First-principles data

Al2O3(0001) (α phase, bare surface), reaction Al* + WF6(g) → [1 W in Al's place, with 3 F adsorbed]* + AlF3(g) at a top Al atom (originally bonded to 3 O), 1.37 nm² supercell
functional: ωB97M-V//r2SCAN+rVV10
remark: not checked against measurements; the new atom lies far from the old one's site
conversion-step reaction energy (negative = exothermic): -3.88 eV

β-Ga2O3 (010), clean surface, reaction Ga* + SiBr4(g) → [1 Si in Ga's place, with 1 Br adsorbed]* + GaBr3(g) at a top Ga atom (originally bonded to 3 O), 1.37 nm² supercell
functional: r2SCAN+rVV10
remark: not checked against measurements; the surface is metastable, as it has a lower form
conversion-step reaction energy (negative = exothermic): -3.78 eV

bare amorphous HfO2, reaction Hf* + 2 BF3(g) → [2 B in Hf's place, with 2 F adsorbed]* + HfF4(g) at a top Hf atom (originally bonded to 5 O), 1.19 nm² cell
functional: RPBE//r2SCAN+rVV10
remark: not checked against measurements; one patch of a glass that a learned potential made
conversion-step reaction energy (negative = exothermic): -2.37 eV